Computed values

When an Al atom (in C2H5Al; bonded to 2 C, and to 2 O of the surface) of the adsorbed product of the step O-AlMe2* + O → O-AlMe(CH2)* + OH (earlier: AlMe3 monomer binds at O-H and loses Me as CH4) on (0001)-oriented α-Al2O3 with its surface hydroxylated to 15.3 bridging OH per nm² (adsorption density 0.73 nm⁻²) is calculated with r2SCAN ΔSCF on r2SCAN+rVV10 geometries (remark: its lab check passed, but had no case like this; the product may have lower forms), the Al 2p3/2 chemical shift referenced to the substrate's own Al 2p3/2 line is -0.26 eV, the Al 2p3/2 initial-state shift vs. the substrate line is -0.46 eV and the final-state term of ΔE_B(Al 2p3/2) relative to the substrate peak is 0.20 eV.
When a surface Al atom (bonded to 3 N, and to Cl of the adsorbate; level with the adsorbate-free surface's top heavy atom; Al-N 1.79 to 1.90 Å, Al-adsorbate Cl 2.26 Å; one of 2 alike) beside the adsorbed product of the step TiCl4 → TiCl3* + Cl* on clean (10-10) surface of AlN (adsorption density 1.08 nm⁻²) is calculated with PBEsol ΔSCF on r2SCAN+rVV10 geometries (remark: its lab check passed, but had no case like this; the product may have lower forms), the Al 2p3/2 chemical shift referenced to the substrate's own Al 2p3/2 line is 0.34 eV.
We ran HSE06 ΔSCF on r2SCAN+rVV10 geometries on an Al atom (in C5H13AlO; bonded to 2 C and O, and to O of the surface) of reacted AlMe2(OiPr) (turned into C5H14AlO2 (with OH from the slab, on Si)) on (100) surface of Si0.5Ge0.5 with each dimer capped by OH at silicon and H at germanium, the groups alternating sides along the row (adsorption density 0.82 nm⁻²) (remark: not checked against measurements; one random arrangement of the alloy; other products may be lower) and found that its E_B(Al 2p3/2) − E_B(Al 2p3/2 of gaseous AlMe2(OiPr), site bonded to O and 2 C) is -1.84 eV.